compound & symmetry & case & method & median mean free path of heat carriers [nm] & κ-weighted median phonon speed [km s⁻¹] & thermal-conductivity-weighted median phonon lifetime [ps] \\
\hline
ordered Mg₀.₅Zn₀.₅S & #26 & at 600 K & r²SCAN & 55 & 2.7 & 19 \\
Ge₂Se₃ & #166 & at 600 K & r2SCAN+rVV10 & 4.5 & 2.1 & 2.2 \\
MgNiP₂O₇ & #2 & at 300 K & r2SCAN+U & 33 & 3.7 & 7.4 \\
SnP2O7 & P21/c & at 300 K & r²SCAN & 7.6 & 2.6 & 3.1 \\